bare Cu(111), trichloro(cyclopentadienyl)hafnium adsorbed on a full inhibitor layer of acetylacetone (enol) (bound by Hacac → C5H7O2* + ½ H2; 2.7 per nm²), less one molecule per cell,, 1.48 nm² cell by transition-state theory on rev-vdW-DF2//r2SCAN+rVV10 (remark: not checked against measurements; the inhibitors move aside, over an unknown barrier; with estimated vibrations) → Arrhenius activation energy of molecular desorption at 250 °C 0.61 eV, log10(k_des/s⁻¹) for molecular desorption at 150 °C 10.9, log10(k_des/s⁻¹) for molecular desorption at 250 °C 12.3